Simulation summary

With r²SCAN+rVV10, we obtain for initially bare rutile GeO2(110), after adsorbing 2.8 HBr per nm² (1.07 nm² cell) (remark: sensitive to the slab's thickness) a mean net atomic charge (Bader) before modification, surface Ge that gains 1 added Br neighbours of 2.53 e, a mean Bader charge of surface Ge bonded to 1 added Br, after modification of 2.40 e, an average backbond length to O before the modification for surface Ge bound to 1 of the added Br (intact backbonds only) of 1.852 angstrom and a final mean length of surviving Ge–O back bonds at surface Ge coordinated by 1 added Br of 1.921 angstrom.
Calculations on the reaction O-H* + O-Hf(NMe2)3* → (O)2Hf(NMe2)2* + HNMe2 (later ligand exchange; following O-H* + Hf(NMe2)4 → O-Hf(NMe2)3* + HNMe2; the grafted Hf is bonded to one O and one OH of the surface) on amorphous Ta2O5 with 4.7 OH per nm² (1.27 nm² cell) with RPBE//r²SCAN+rVV10 (remark: r2SCAN+rVV10 missed its lab check on barriers; one patch of a glass that a learned potential made; the path ends above the lowest product, and the step's own rise may be far lower; the starting surface has a lower form) yield a ΔE‡_overall, largest rise from any state to a subsequent one, desorption step included of 1.08 eV.
Calculations on interstitial H in amorphous In-W-Zn oxide (In:W:Zn = 3:1:2) (Fermi level at the conduction band minimum, against ½H2) with DFT-r2SCAN (remark: a learned potential made the glass; not checked against measurements; single trapped electrons weren't searched, and may be lower in hybrids) yield a standard deviation over samples of the formation energy at the most stable site, charge +1 of 0.19 eV and a standard deviation among samples of the energy of formation at the energetically most favourable site for charge -1, considering only hydridic H at charge -1 of 0.20 eV.
Calculations on the reaction Rh(Me-amd)(CO)2* → Rh(CH3NC(CH3)NCH2)(CO)2* + H* on Rh(111) precovered with 1.9 Me-amd per nm² (1.57 nm² cell, Me-amd: N,N'-dimethylacetamidinate) with harmonic transition-state theory on optB88-vdW//rev-vdW-DF2 (remark: the same calculation in rev-vdW-DF2 missed its lab check on clean surfaces' barriers; may be too fast, as any rise to the separated fragments isn't counted) yield a base-10 logarithm of the forward reaction rate constant in s⁻¹ at 200 °C of 4.0, a base-10 logarithm of the forward reaction rate constant in s⁻¹ at 300 °C of 5.2, a base-10 logarithm of the forward reaction rate constant in s⁻¹ at 400 °C of 6.1 and a log10 of the reactive sticking coefficient at 300 °C, neglecting site blocking by the layer of 0.0.
Calculations on wurtzite CdS (P63mc) with I on 6.25% of the S sites (1.2×10²¹ cm⁻³) (periodic array of neutral dopants, at the undoped r2SCAN+rVV10 lattice, no spin-orbit coupling) with LAK on r²SCAN geometries (remark: not checked against measurements) yield an electron–dopant scattering potential (rms matrix element × cell volume) for states 0.47 Å⁻¹ apart and 0.85 eV from the band edge of 53 eV Å³.
Calculations on antipolar orthorhombic (Pbca) Hf0.5Zr0.5O2 with La on 12.5% of the cation sites and compensating vacancies on 3.12% of the O sites (clamped to the polar phase's (001) plane at +2% biaxial strain, in its own lowest orientation, one quasi-random Hf14Zr14La4O62 cell) with r²SCAN+rVV10 yield an effective coordination number of La of 7.0, an average length of bonds to La of 2.439 angstrom, an effective coordination number of Hf of 6.5, an average length of bonds to Hf of 2.139 angstrom, an effective coordination number of Zr of 6.4 and an average length of bonds to Zr of 2.150 angstrom.
With ωB97X-D3(BJ), we obtain for gaseous Nb(iPr)F4 (name: tetrafluoro(isopropyl)niobium) a maximum F-Nb-F angle of 172 deg.
Calculations on the gas-phase dissociation Cu(acac)(NMe3) → Cu(acac) + NMe3 (acac: acetylacetonato) with B2GP-PLYP-D3(BJ)//ωB97X-D3(BJ) (remark: not checked against measurements) yield a bond dissociation energy at 0 K of 1.39 eV.
With r²SCAN with HSE06 band edges, we obtain for Pb replacing Mg in normal spinel MgAl2O4 a zero-phonon line (ZPL) for electron capture at q = +1 of 3.79 eV, a relaxation energy for electron capture in charge state +1 of 1.01 eV, an avg. phonon energy (e⁻ capture at q = +1) of 91 meV, a lower limit on the Huang–Rhys factor for electron capture by a center of charge +1 of 11.0, a classical barrier height Eb for radiationless electron capture at defect charge +1 of 1.92 eV and an emission FWHM at 300 K for electron capture in charge state +1 of 0.73 eV.
With rev-vdW-DF2, we obtain for the band of the rock of CH2 bonded to C and Si (mixed with the rock of CH2 bonded to two C; the lower in wavenumber of 2 such; one mode per cell) at the reacting site after the step O-H* + Si(nPr)Cl3 → O-Si(nPr)Cl2* + HCl on hydroxyl-terminated monoclinic HfO2(-111) with 2.3 terminal and 2.3 bridged OH per nm² (cell covering 1.3 square nanometres) (remark: not checked against measurements; the product may have lower forms) an IR intensity per cell with the field normal to the surface of 16 km/mol.
With r²SCAN with HSE06 band edges, we obtain for a C interstitial in ordered Mg0.125Zn0.875Se (F-43m) (alloy with an ordered atomic arrangement) (remark: a lower state may be missing; the host's gap may be too narrow) an E(2+/+) - E_VBM of 0.43 eV, an E_CBM - E(2+/+) of 2.06 eV, an E(+/0) - E_VBM of 1.01 eV, an E_CBM - E(+/0) of 1.48 eV, an E(0/−) - E_VBM of 1.99 eV and an E_CBM - E(0/−) of 0.51 eV.
With binary-encounter-Bethe (BEB) theory on Hartree-Fock orbitals with an ωB97M-V threshold, we obtain for gaseous Cr(CO)5(NCMe) (name: (acetonitrile)pentacarbonylchromium) (remark: not checked against measurements; its ionization threshold is unsure) a 8 eV total electron ionisation (EI) cross-section of 0.244 Å², a 10 eV total electron ionisation (EI) cross-section of 0.961 Å², a 12 eV total electron ionisation (EI) cross-section of 1.64 Å², a 15 eV total electron ionisation (EI) cross-section of 2.56 Å², a 20 eV total electron ionisation (EI) cross-section of 5.72 Å² and a 30 eV total electron ionisation (EI) cross-section of 12.8 Å².
With transition-state theory on rev-vdW-DF2, we obtain for Cr/RuAl(110) (single adatom, bare surface) (remark: the same calculation in r2SCAN+rVV10 missed its lab check on barriers) a single-path hopping rate in the most favorable direction at 25 °C of 0.47 s⁻¹, a single-path hopping rate in the most favorable direction at 100 °C of 200 s⁻¹, a single-path hopping rate in the most favorable direction at 250 °C of 200000 s⁻¹ and a single-path hopping rate in the most favorable direction at 400 °C of 9.2e+06 s⁻¹.
With LAK on r²SCAN geometries, we obtain for an In atom (bonded to 5 O; to 6 O without the defect; 3.79 Å from the defect) at interstitial H (charge -1; as H on metal; nearest metals Zn at 1.7 Å, In at 1.8 Å, Zn at 2.8 Å, Ga at 3.1 Å and In at 3.2 Å) in a-In–Ga–Zn–O with cation ratio In:Ga:Zn = 3:1:1 (remark: such values missed their lab check, which had only other elements; a learned potential made the glass; usually not the lowest form at this charge) a QCC C_Q for In-115 of 200 MHz.
With r²SCAN+rVV10 on rescaled rev-vdW-DF2 geometries, we obtain for N diffusion toward the bulk at the (111) face of Ni in its ferromagnetic state (adsorbed nitrogen at 4.2 atoms per nm² (2 per cell), only the most loosely bound atom leaving the adlayer, from its most favorable surface site to its most favorable site at most 2.15 Å below the surface) (remark: not checked against measurements; the saddle leads to a state with another adatom moved) an overall energy barrier without zero-point correction of 1.10 eV.
Calculations on NbN (Fm-3m) (at a constant hydrostatic pressure of 8 GPa) with RPBE (remark: in r2SCAN the structure is unstable, or nearly so, even before it's strained) yield a lattice parameter a of 4.404 angstrom. When NbN (fcc, Fm-3m) at ambient pressure is measured, a = 4.388 Å.
Calculations on the reaction O-GaEt2* + H2O → O-GaEt(OH)* + C2H6 (co-reactant's ligand exchange; following O-H* + GaEt3 → O-GaEt2* + C2H6; the grafted Ga is bonded to one O and one OH of the surface) on (0001) surface of α-Al2O3, hydroxylated with 15.3 bridging OH per nm² (calculated in a cell of 1.37 square nanometers) with r²SCAN+rVV10 yield a change in zero-point energy from the adsorbed initial state to the transition state of -0.10 eV, a ZPE correction to the TS energy (relative to separated reactants) of -0.01 eV and a ZPE(separated products) − ZPE(separated reactants) of 0.07 eV.
Calculations on an intermediate of the gas-phase ligand exchange Sc(Me-amd)3 + BH3 → ScH(Me-amd)2 + BH2N(C(CH3)(NCH3))(CH3) (singlet, with both the old and the new bonds; Me-amd: N,N'-dimethylacetamidinate) with r²SCAN-D4//ωB97X-D3(BJ) (remark: not checked against measurements) yield a ΔH_298 with respect to the isolated reactants of -198.9 kJ mol⁻¹.
Calculations on the complex formed by a H interstitial and a H interstitial in zircon (ZrSiO4) (charge -1, spin 1/2, about C1 symmetry, nucleus: Zr with 8 O at 2.15 to 2.30 Å and 2 H at 2.29 to 2.46 Å, 3.63 Å from the atom with the most spin) with DFT-HSE06 (remark: hardly checked against measurements for such a metal; this charge is never the stable one; much of the isotropic part may be the PAW potential's error; the isotropic part is numerically unsure by about 3 MHz; the orbital term is left out, and may be large; the isotropic part lacks core polarization) yield an A(⁹¹Zr) principal value (smallest in magnitude) of 8.99 MHz, a ⁹¹Zr principal hyperfine coupling constant of intermediate magnitude of 11.6 MHz and a largest-magnitude principal value of the ⁹¹Zr hyperfine tensor of 22.2 MHz.
Calculations on NH3 adsorbed at Ir(111) with 2.5 nm⁻² of pre-adsorbed Me-amd (1.61 nm² cell, Me-amd: N,N'-dimethylacetamidinate) with optB88-vdW//rev-vdW-DF2 (remark: the same calculation in rev-vdW-DF2 missed its lab check on clean surfaces; the clean surface's cell may differ in width) yield a coverage-induced change in adsorption energy from the clean surface (positive if weaker) of 0.45 eV.
With ωB97X-D3(BJ), we obtain for the Ru(CH2CHCHCH2)(CO)2···H2O precursor complex on the gas-phase oxidative-addition pathway to RuH(CH2CHCHCH2)(OH)(CO)2 (multiplicity = 1) a S − ΣS(free reactants) at 298 K, 1 bar of -138.4 J/(mol K) and a net Hirshfeld charge on the first reactant moiety of -0.16 e.
With HSE06-D3(BJ)//r²SCAN+rVV10, we obtain for the reaction AlCH3(g) + H* → AlH(CH3)* (insertion in a surface bond) at a surface In atom on H-covered InN(0001) (H on three top atoms in four, 1.30 nm² cell) (remark: not checked against measurements; a carrier lies partly on the slab's underside; its electronic state is in doubt) an Ea (relative to the adsorbed state) of 0.58 eV.
Calculations on one Cs atom on free-standing monolayer 1H-MoTe2 with two Te vacancies, one in each face and as close as they can be with rev-vdW-DF2 on r²SCAN+rVV10 geometries (remark: the same calculation in r2SCAN+rVV10 missed its lab check) yield a binding strength at the deepest site, measured from the isolated atom (positive if bound) of 2.35 eV, a penetration transition-state energy vs. free atom of 0.28 eV, an energy of the most strongly bound site measured from the adatom state on the pristine sheet of -0.95 eV and an ETS for penetration vs. adatom on the pristine sheet of 1.67 eV.
Calculations on gaseous SiMe2(OSiMe3) (name: dimethyl(trimethylsiloxo)silicon) with binary-encounter-Bethe (BEB) theory on G0W0 levels//ωB97X-D3(BJ) (remark: this method missed its lab check) yield a maximum total electron-impact ionization cross section of 24.5 Å².
Calculations on the reaction Ru(PhEt)(chd)* → Ru(PhEt)* + chd* on Ru(0001) precovered with 0.6 PhEt per nm² (1.59 nm² cell, PhEt: ethylbenzene, chd: 1,3-cyclohexadiene) with harmonic transition-state theory on rev-vdW-DF2 (remark: this method missed its lab check on clean surfaces' barriers; the barrier may be too high, as the path starts above the reactants' lowest state; may be too fast, as any rise to the separated fragments isn't counted; further bonds break past the saddle) yield a base-10 logarithm of the forward reaction rate constant in s⁻¹ at 200 °C of -26.9, a base-10 logarithm of the forward reaction rate constant in s⁻¹ at 300 °C of -19.6, a base-10 logarithm of the forward reaction rate constant in s⁻¹ at 400 °C of -14.5 and a log10 of the reactive sticking coefficient at 300 °C, neglecting site blocking by the layer of -22.7.
Calculations on an ordered monolayer of the amine C10H6F17N (R-NH2 → RNH2*, R = 1H,1H,2H,2H-perfluorodecyl) on bare (10-10)-oriented GaN surface (Γ = 2.03 molecules nm⁻², 1/cell) with BEEF-vdW on rev-vdW-DF2 geometries (remark: this kind of calculation missed its lab check; such changes were mostly too negative; protons moved, so the layer isn't quite the equation's product) yield a change in work function after coating, taken as the vacuum-level step with band bending neglected of -0.23 eV.
With LC-ωPBE, we obtain for a Ge dangling bond (backed by two Ge and one Si) near the interface of SiO2 on relaxed Si0.25Ge0.75(001) (0.5 Å into the Si0.25Ge0.75 from interface 2, total charge 0, reaction: Ge• + HCl → Ge-Cl + H) (remark: one path at one site in one model; the released atom ends up bonded, not free; an end point may not be fully relaxed; more than one step, with one saddle converged; not checked against measurements) an apparent activation energy relative to the separated neutral dangling bond and gas-phase HCl of 1.46 eV.
Calculations on an isolated [110] wire in vacuum, 0.48 nm in diameter, of Al3Hf (I4/mmm) (D0_22, 6-atom repeat unit (Al4Hf2)) with RPBE on rescaled r²SCAN geometries (remark: not checked against measurements; partly reconstructed from the ideal cut) yield an excess energy with respect to bulk at 0 K with metallic hafnium as the reference for surplus atoms of 1.493 eV/atom and an excess energy per unit nominal surface area at 0 K with metallic hafnium as the reference for surplus atoms of 1.66 J/m2.
With DFT-r2SCAN, we obtain for Sn (I41/amd) (white-tin structure type, loaded in tension along [100], other stresses relaxed) a σ_true (tension, ε = 1%) of 0.52 GPa, a σ_true (tension, ε = 2.5%) of 1.43 GPa, a σ_true (tension, ε = 3.8%) of 2.16 GPa, a σ_true (tension, ε = 4.4%) of 2.49 GPa and a σ_true (tension, ε = 4.7%) of 2.51 GPa.
With PBE0-D3(BJ) on r²SCAN+rVV10 geometries, we obtain for one H2 molecule in a-CaMgSi2O6 (at one cell's bottleneck, in a ring of 4 Ca, 1 Mg, 1 Si and 6 O atoms, centred 1.93 Å from the nearest atom of the undisturbed glass, closest contact H to O 2.01 Å) (remark: not checked against measurements; a learned potential made the glass) a gas permeation barrier, taken as the maximum insertion energy along the easiest path through the glass with respect to the free gas of 0.75 eV and a diffusion energy barrier ΔE_diff (top of the easiest pathway through the glass, with the lowest-energy site as zero) of 0.81 eV.
Calculations on Pd replacing Al in AlN (charge +2, spin 1/2, about Cs symmetry, nucleus: Al with 4 N at 1.87 to 1.96 Å, 3.21 Å from the atom with the most spin, mean of 2 alike) with PBEsol on HSE06 geometries yield an aluminum-27 nuclear quadrupole coupling eQV_zz/h of 5.82 MHz and a net unpaired spin inside the atomic Voronoi polyhedron of 0.003 electrons.
Calculations on Ru replacing Cd in CdTe (net spin moment: 1 μB for charge +1, 2 μB for charge 0, metastable defect configuration for charge 0) with DD-r²SCAN (remark: a lower electronic state was found; such values missed their lab check) yield a vertical transition energy for radiative electron capture, initial charge state +1 of 0.84 eV, a vertical photoionization energy for electron emission from charge state 0 of 1.42 eV, a vertical luminescence energy for valence-band hole capture, initial defect charge 0 of 0.38 eV and a vertical photoionisation energy for hole release from charge state +1 of 0.96 eV.